DFT results

Task: estimate the r2SCAN + SOC result for holes in the valence band of MoS2 [P-6m2].
Answer: Seebeck coefficient (1e+18 cm⁻³ doping, 900 K) 639 uV/K, Seebeck coefficient (1e+19 cm⁻³ doping, 900 K) 449 uV/K, Seebeck coefficient (1e+20 cm⁻³ doping, 900 K) 257 uV/K and Seebeck coefficient (1e+21 cm⁻³ doping, 900 K) 112 uV/K

Task: estimate the r2SCAN+rVV10 result for In6Se3S2 [R-3m] (at 300 K).
Answer: phonon frequency at 50% of cumulative κ_lat (grain size 100 nm) 41 cm^-1 and phonon frequency at 90% of cumulative κ_lat (grain size 100 nm) 111 cm^-1